DFT results

Compound & Symmetry & Case & Functional & Remark & Result \\
\hline
Ag$_2$InGaSe$_4$ & I$\bar{4}$ & magnesium-for-gallium substitution (Mg$_{\mathrm{Ga}}$) & r²SCAN+rVV10 with HSE06 band edges & - & (0/−) defect level above the top of the valence band 0.05 eV; (0/−) defect level below the bottom of the conduction band 1.13 eV \\
BaLa$_2$Sc$_2$O$_7$ & P4$_2$/mnm & zirconium-for-lanthanum substitution (Zr$_{\mathrm{La}}$) & HSE06 & - & (+/−) defect level above the top of the valence band 4.91 eV; (+/−) defect level below the bottom of the conduction band 0.42 eV \\
low quartz (SiO$_2$) & - & tin–sulfur complex (Sn$_{\mathrm{Si}}$–S$_{\mathrm{O}}$) & PBE0 & S_O–Sn_Si(+3) may not be converged & (3+/+) defect level above the top of the valence band 1.46 eV \\
Mg$_2$HgCdSe$_4$ & I$\bar{4}$2m & mercury on the cadmium site (Hg$_{\mathrm{Cd}}$) & DD-RSH-CAM & further charges may be stable & (2+/0) defect level above the top of the valence band 0.37 eV; (2+/0) defect level below the bottom of the conduction band 2.21 eV \\
PtS$_2$ & R$\bar{3}$m & fluorine-for-sulfur substitution (F$_{\mathrm{S}}$) & r²SCAN+rVV10 with HSE06 band edges & - & (+/0) defect level above the top of the valence band 1.15 eV; (+/0) defect level below the bottom of the conduction band 0.93 eV; (0/−) defect level above the top of the valence band 1.75 eV; (0/−) defect level below the bottom of the conduction band 0.32 eV \\
ZnGaAsS & R3m & magnesium-for-gallium substitution (Mg$_{\mathrm{Ga}}$) & r²SCAN with HSE06 band edges & - & (0/−) defect level above the top of the valence band 0.04 eV; (0/−) defect level below the bottom of the conduction band 1.87 eV \\
Ag$_2$Ga$_2$Te$_3$Se & C2 & silver on the gallium site (Ag$_{\mathrm{Ga}}$) & r²SCAN+rVV10 with HSE06 band edges & - & (0/−) defect level above the top of the valence band 0.17 eV; (0/−) defect level below the bottom of the conduction band 1.08 eV; (−/2−) defect level above the top of the valence band 0.49 eV; (−/2−) defect level below the bottom of the conduction band 0.77 eV \\
Nb$_3$Sb$_2$Te$_5$ & I$\bar{4}$3m & bromine-for-tellurium substitution (Br$_{\mathrm{Te}}$), site 12d at 0.25 0.5 0 & r²SCAN with HSE06 band edges & - & (+/0) defect level above the top of the valence band 1.18 eV; (+/0) defect level below the bottom of the conduction band 0.07 eV \\
In$_2$AlSb$_3$ & I$\bar{4}$m2 & antimony on the indium site (Sb$_{\mathrm{In}}$) & r²SCAN+rVV10 with HSE06 band edges & - & (2+/+) defect level above the top of the valence band 0.16 eV; (2+/+) defect level below the bottom of the conduction band 0.78 eV; (+/0) defect level above the top of the valence band 0.54 eV; (+/0) defect level below the bottom of the conduction band 0.40 eV \\
Cu$_2$ZnSiTeS$_3$ & Cm & aluminum-for-zinc substitution (Al$_{\mathrm{Zn}}$) & DD-RSH-CAM & - & (+/0) defect level above the top of the valence band 1.77 eV; (+/0) defect level below the bottom of the conduction band 0.39 eV; (0/−) defect level above the top of the valence band 1.88 eV; (0/−) defect level below the bottom of the conduction band 0.28 eV \\
GaSe & P$\bar{6}$m2 & selenium-site vacancy (V$_{\mathrm{Se}}$), site 2g at 0 0 0.35 & DD-RSH-CAM & - & (0/−) defect level above the top of the valence band 1.44 eV; (0/−) defect level below the bottom of the conduction band 0.76 eV; (−/2−) defect level above the top of the valence band 1.88 eV; (−/2−) defect level below the bottom of the conduction band 0.32 eV \\
Al$_{17}$O$_{21}$N$_3$ & P1 & aluminum on the nitrogen site (Al$_{\mathrm{N}}$), site 1a at 0.48 0.24 0.51 & r²SCAN with HSE06 band edges & - & (0/−) defect level above the top of the valence band 5.22 eV; (0/−) defect level below the bottom of the conduction band 0.65 eV; (−/2−) defect level above the top of the valence band 5.45 eV; (−/2−) defect level below the bottom of the conduction band 0.42 eV \\
CuPt-ordered Ga2AsP & R3m & Si on Ga's site, site 3a at 0 0 0 & HSE06 & - & (+/0) defect level above the top of the valence band 1.84 eV; (+/0) defect level below the bottom of the conduction band 0.01 eV \\
La$_4$Al$_2$O$_9$ & P2$_1$/c & hydrogen interstitial (H$_{\mathrm{i}}$) & HSE06 & - & (+/−) defect level above the top of the valence band 3.82 eV; (+/−) defect level below the bottom of the conduction band 1.90 eV \\
CuGaTeSe & Cc & nitrogen-for-tellurium substitution (N$_{\mathrm{Te}}$) & HSE06 & - & (0/−) defect level above the top of the valence band 0.04 eV; (0/−) defect level below the bottom of the conduction band 1.32 eV \\
K$_2$LiInAs$_2$ & Cmce & magnesium-for-lithium substitution (Mg$_{\mathrm{Li}}$) & r²SCAN+rVV10 with HSE06 band edges & - & (+/0) defect level above the top of the valence band 1.40 eV; (+/0) defect level below the bottom of the conduction band 0.02 eV \\
CuAlSnSe4 & I-4 & Pr on Cu's site & r²SCAN+rVV10 with HSE06 band edges & further charges may be stable; 4f levels left out & (2+/0) defect level above the top of the valence band 0.87 eV; (2+/0) defect level below the bottom of the conduction band 0.72 eV \\
Sr$_3$Al$_3$Ge$_2$SbO$_{14}$ & P321 & antimony-site vacancy (V$_{\mathrm{Sb}}$) & HSE06 & further charges may be stable & (3+/2+) defect level above the top of the valence band 0.49 eV; (3+/2+) defect level below the bottom of the conduction band 4.98 eV; (2+/+) defect level above the top of the valence band 0.98 eV; (2+/+) defect level below the bottom of the conduction band 4.49 eV; (+/−) defect level above the top of the valence band 1.87 eV; (+/−) defect level below the bottom of the conduction band 3.60 eV \\
Sc2TeS2 & Immm & interstitial H & DD-RSH-CAM & - & (+/−) defect level above the top of the valence band 1.43 eV; (+/−) defect level below the bottom of the conduction band 0.33 eV \\
YOF & Pnma & fluorine on the oxygen site (F$_{\mathrm{O}}$) & r²SCAN with HSE06 band edges & further charges may be stable & (+/0) defect level above the top of the valence band 5.45 eV; (+/0) defect level below the bottom of the conduction band 1.21 eV; (0/−) defect level above the top of the valence band 5.61 eV; (0/−) defect level below the bottom of the conduction band 1.05 eV \\
Cs2Ba3Cu2Sb2S10 & C2/m & interstitial H & HSE06 & - & (+/−) defect level above the top of the valence band 1.01 eV; (+/−) defect level below the bottom of the conduction band 1.40 eV \\
MgO & - & hydrogen–titanium complex (H$_{\mathrm{i}}$–Ti$_{\mathrm{Mg}}$) & r²SCAN & - & (3+/2+) defect level above the top of the valence band 2.22 eV; (2+/+) defect level above the top of the valence band 2.48 eV; (+/0) defect level above the top of the valence band 3.51 eV; (0/−) defect level above the top of the valence band 4.89 eV \\
BaGeTeO6 & P312 & interstitial Te & r²SCAN with HSE06 band edges & - & (4+/3+) defect level above the top of the valence band 1.64 eV; (4+/3+) defect level below the bottom of the conduction band 3.39 eV; (3+/2+) defect level above the top of the valence band 2.02 eV; (3+/2+) defect level below the bottom of the conduction band 3.01 eV; (2+/+) defect level above the top of the valence band 2.45 eV; (2+/+) defect level below the bottom of the conduction band 2.58 eV \\
BaSn$_2$O$_2$(OH)$_2$ & P2$_1$/m & chlorine-for-oxygen substitution (Cl$_{\mathrm{O}}$), site 2e at 0.53 0.25 0.36 & DD-RSH-CAM & - & (+/−) defect level above the top of the valence band 2.55 eV; (+/−) defect level below the bottom of the conduction band 0.78 eV \\
SiSe$_2$ & P2$_1$/c & selenium-site vacancy (V$_{\mathrm{Se}}$), site 4e at 0.16 0.03 0.2 & DD-RSH-CAM & further charges may be stable & (2+/0) defect level above the top of the valence band 0.62 eV; (2+/0) defect level below the bottom of the conduction band 3.14 eV \\
Sn$_2$O(CN$_2$) & Pccn & fluorine-for-oxygen substitution (F$_{\mathrm{O}}$) & HSE06 & - & (+/−) defect level above the top of the valence band 1.83 eV; (+/−) defect level below the bottom of the conduction band 0.16 eV \\
MgTiIrAl & F-43m & interstitial H & r²SCAN with HSE06 band edges & - & (+/0) defect level above the top of the valence band 1.50 eV; (+/0) defect level below the bottom of the conduction band 0.13 eV \\
Ba$_2$BiInSe$_5$ & Cmc2$_1$ & bismuth on the barium site (Bi$_{\mathrm{Ba}}$), site 4a at 0 0.11 0 & r²SCAN+rVV10 with HSE06 band edges & further charges may be stable & (+/0) defect level above the top of the valence band 1.77 eV; (+/0) defect level below the bottom of the conduction band 0.01 eV \\
cubic BaZrO3 & Pm-3m & O vacancy & DD-RSH-CAM & further charges may be stable & (2+/+) defect level above the top of the valence band 3.99 eV; (2+/+) defect level below the bottom of the conduction band 1.83 eV; (+/0) defect level above the top of the valence band 4.95 eV; (+/0) defect level below the bottom of the conduction band 0.87 eV \\
C22H14 & P21 & B on C's site, site 2a at 0.18 0.66 0.23 & DD-RSH-CAM & - & (0/−) defect level above the top of the valence band 1.66 eV; (0/−) defect level below the bottom of the conduction band 2.31 eV \\
Mg$_2$SnS$_4$ & Pnma & hydrogen interstitial (H$_{\mathrm{i}}$) & DD-RSH-CAM & further charges may be stable & (+/−) defect level above the top of the valence band 2.70 eV; (+/−) defect level below the bottom of the conduction band 1.18 eV \\
Y$_2$ScInS$_6$ & R3 & scandium-site vacancy (V$_{\mathrm{Sc}}$) & DD-RSH-CAM & - & (−/3−) defect level above the top of the valence band 1.67 eV; (−/3−) defect level below the bottom of the conduction band 1.41 eV \\